Computed values

| formula | symmetry | theory | result |
|---|---|---|---|
| AlPTeZn | R3m, rhombohedral | DFT-HSE06 | calculated energy gap 1.95 eV |
| cubic inverse perovskite Ca₃OSi | - | DFT-HSE06 | cell length a 4.702 Å; ρ 2.624 g/cm3; mean nearest-neighbor separation 2.546 Å; average distance between Si and its 12 nearest neighbours 3.325 Å |